First-principles data

| compound | system | method | remark | isotropic ²⁹Si hyperfine coupling a [MHz] | axial ²⁹Si hyperfine coupling b (A∥ = a + 2b) [MHz] |
|---|---|---|---|---|---|
| c-Si | Zn on a lattice site (ZnSi), charge 0, spin 1, about C3v symmetry, nucleus: Si with 4 Si at 2.34 to 2.36 Å, 3.81 Å from the atom with the most spin, mean of 3 alike | DD-PBE0 on HSE06 geometries | the ground state is unsure; sensitive to the k-mesh; the isotropic part lacks core polarization | -1.71 | -1.23 |